Simulation summary

## InSeH in Pm, #6
HSE06+D3 results
mean electron effective mass: 0.25 m_e

## Mn₃Fe₃Ge₂ (manganese iron germanide) in Pmmm, #47, 1 + 1 superlattice
PBEsol+DMFT results
computed band gap: 0.0 eV